- Ca2LaCu4Si4 [Immm, orthorhombic], neutral Cu vacancy (3-fold site), supercell size: 33 atoms: PBEsol density of states within about 0.4 eV of the Fermi energy 0.463 states/eV per atom
- Ca3Pt2Rh2Ge4 [C2/m, monoclinic]: r2SCAN density of states within about 0.4 eV of the Fermi energy 0.375 states/eV per atom
- MoAl12 [Im-3], Be substituting for Al, 1 in 48: r2SCAN (remark: doubtful) density of states within about 0.4 eV of the Fermi energy 0.321 states/eV per atom
- ZrTi6Sn2Si2 [R3m]: OFR2 density of states within about 0.4 eV of the Fermi energy 0.977 states/eV per atom, ΔE_mix vs. R-3m ZrTi6Sn4 and R-3m ZrTi6Si4 45.37 meV atom⁻¹
- IrPd3Ge2Si2 [Pm, monoclinic], Ge-site Bi (site 1 of 2), on 1 of 8 sublattice sites: HSE12s density of states within about 0.4 eV of the Fermi energy 0.214 states/eV per atom
- C15 TaV2 [Fd-3m, cubic], Ta-site Sc, on 1 of 8 sublattice sites: r2SCAN+rVV10 density of states within about 0.4 eV of the Fermi energy 1.472 states/eV per atom
- MgRhPdGa [F-43m]: LDA density of states within about 0.4 eV of the Fermi energy 0.392 states/eV per atom
- ScNiSn [F-43m], Au substituting for Ni, 1 in 8: SG4 density of states within about 0.4 eV of the Fermi energy 0.851 states/eV per atom
- Sc5TiAs6 [C2/m, monoclinic]: r2SCAN density of states within about 0.4 eV of the Fermi energy 0.299 states/eV per atom
- ZrMo3S7Te [P3m1, trigonal], neutral Mo vacancy (site 3 of 3), supercell size: 36 atoms: rev-vdW-DF2 density of states within about 0.4 eV of the Fermi energy 0.350 states/eV per atom
- Sr2CaAl9 [R-3m]: r2SCAN+SOC density of states within about 0.4 eV of the Fermi energy 0.376 states/eV per atom
- PtNi5Sn2 [I4/mmm, tetragonal], Sn-site In, on 1 of 8 sublattice sites: PBEsol density of states within about 0.4 eV of the Fermi energy 0.847 states/eV per atom
- Ti6NO [P-31c, trigonal], neutral O vacancy, supercell size: 64 atoms: HSE06 density of states within about 0.4 eV of the Fermi energy 0.363 states/eV per atom
- Cr2Co2Ni3Pt [Fmmm, orthorhombic]: PBEsol (remark: doubtful) density of states within about 0.4 eV of the Fermi energy 1.218 states/eV per atom, spin polarization ratio near the Fermi energy 67.84 %, Hill-averaged shear modulus G_H 135.2 GPa, aggregate Young's modulus Y (VRH) 338.0 GPa, highest Γ-point phonon frequency of the simulation cell 301.3 cm⁻¹, largest single-site spin moment (m_max) 2.055 μ_B
- ordered Hf0.5Zr0.5Ga [C2, monoclinic], neutral Ga vacancy (next to 2 Ga, 5 Hf and 2 Zr), supercell size: 32 atoms: r2SCAN density of states within about 0.4 eV of the Fermi energy 0.602 states/eV per atom
- MnRh4AuGa2 [P4/mmm]: PBEsol density of states within about 0.4 eV of the Fermi energy 0.702 states/eV per atom, spin polarization ratio near the Fermi energy 35.61 %, largest single-site spin moment (m_max) 2.882 μ_B
- orthorhombic SrIrO3: r2SCAN density of states within about 0.4 eV of the Fermi energy 0.631 states/eV per atom
- Fe2CoAl [F-43m, cubic], Al-site Si, on 1 of 8 sublattice sites: PBEsol density of states within about 0.4 eV of the Fermi energy 0.817 states/eV per atom, net μ_spin per cell 37.88 μ_B, largest single-site spin moment (m_max) 2.595 μ_B
- HfV3In2C2 [P3m1, trigonal], vanadium-site Mo (site 3 of 3), on 1 of 12 sublattice sites: r2SCAN density of states within about 0.4 eV of the Fermi energy 0.618 states/eV per atom
- TaFe4In [F-43m, cubic], neutral Ta antisite on the Fe site, supercell size: 24 atoms: PBEsol density of states within about 0.4 eV of the Fermi energy 0.838 states/eV per atom, spin polarization ratio near the Fermi energy -9.84 %, net μ_spin per cell 22.63 μ_B, largest single-site spin moment (m_max) 1.858 μ_B
- LaRh2ZnSi [P4/nmm, tetragonal]: PBEsol density of states within about 0.4 eV of the Fermi energy 0.438 states/eV per atom
- Al2AsSb [R-3m], Te substituting for Sb, 1 in 13: AM05 density of states within about 0.4 eV of the Fermi energy 0.363 states/eV per atom
- Ni31Si12 [P321, trigonal]: MVS density of states within about 0.4 eV of the Fermi energy 0.666 states/eV per atom
- LaZr7Si4 [C2, monoclinic], middle pair: mBEEF density of states within about 0.4 eV of the Fermi energy 0.660 states/eV per atom